| formula | space group | method | energy of mixing from Cs2N3Br and Cs2N3Cl in the P4/mbm structure [meV/atom] |
|---|---|---|---|
| ordered Cs2N3Br0.5Cl0.5 | Cmmm, No. 65 | r²SCAN | 1.642 |